tetragonal Sc$_{2}$MnFeAu$_{8}$ (space group I4/mmm, no. 139) by DFT (r2SCAN) -> density of electronic states g(E) within roughly 0.4 eV on either side of the Fermi level 0.396 states/eV per atom, spin polarization ratio near the Fermi energy -13.92 %, max. Γ phonon freq. (computed cell) 249.1 1/cm, maximum local spin moment 4.347 μ_B, E$_{mix}$ (ref. ScMnAu$_{4}$ and ScFeAu$_{4}$, both P4/mmm) -3.015 meV per atom
tetragonal K$_{2}$NaNbO$_{4}$ (space group I$\bar{4}$, no. 82) by MACE-MPA-0 (machine-learned potential) -> heat of formation -2.29 eV atom⁻¹
tetragonal Ti$_{2}$Ru$_{3}$IrAl$_{2}$ (space group P4/mmm, no. 123) by DFT (r2SCAN) -> cell volume per atom 13.9 A^3/atom
tetragonal Ti$_{2}$Sn (space group I4/mmm, no. 139), +2.4% [001]/[100] shear strain by DFT-PBEsol -> density of electronic states g(E) within roughly 0.2 eV on either side of the Fermi level 1.065 states/eV per atom, mean Fermi speed 1.903 10⁵ m/s, ΔE vs. the undeformed cell 3.085 meV per atom, shear stress τ 2.315 GPa
MnCoPtAl (space group F-43m) by RPA@PBEsol (remark: doubtful: it includes the strain energy of another functional's geometry) -> heat of formation -0.61 eV atom⁻¹
trigonal ordered Rb$_{0.5}$Li$_{2.5}$Bi (space group P3m1, no. 156) by PBEsol+D3(BJ) -> cell volume per atom 24.7 A^3/atom
cubic Hf$_{6}$NiPt (space group Pm$\bar{3}$, no. 200) by PBEsol+DMFT -> largest persistent d-electron local moment in the paramagnet 0.061 μ_B, maximum equal-time d-shell moment 1.083 μ_B, quasiparticle mass renormalization 1.026
monoclinic ordered CuTlSe$_{1.5}$S$_{0.5}$ (space group C2, no. 5), at 4 gigapascals by hybrid DFT (HSE06) -> theoretical band gap 0.15 eV
monoclinic LiHgCl$_{3}$ (space group C2/m, no. 12) by rVV10 -> heat of formation -1.20 eV atom⁻¹
rhombohedral ordered Sn$_{0.2}$Ge$_{0.1}$Si$_{0.7}$ (space group R3m, no. 160) by SevenNet-0 (machine-learned potential) -> heat of formation 0.10 eV atom⁻¹
LuAgSe2 (space group P2/m) by hybrid DFT (HSE06) -> theoretical minimum direct energy gap 2.324 eV
AsSeCl (space group P3m1), -1.5% biaxial strain in the (0001) plane by DFT (LDA) -> theoretical minimum direct energy gap 1.058 eV